First-principles data

- lithium nickel hydride (LiNi$_3$H$_4$) (space group Pm-3m): DFT (PBE) polycrystalline longitudinal sound velocity 6.357 km s⁻¹, polycrystalline transverse sound velocity 3.379 km s⁻¹, Θ$_D$ (elastic) 606.3 K
- Lu-Zn-Sn compound LuZnSn (space group F-43m): PET-OMAD-S (machine-learned potential) polycrystalline longitudinal sound velocity 3.090 km s⁻¹, polycrystalline transverse sound velocity 1.326 km s⁻¹, Θ$_D$ (elastic) 158.2 K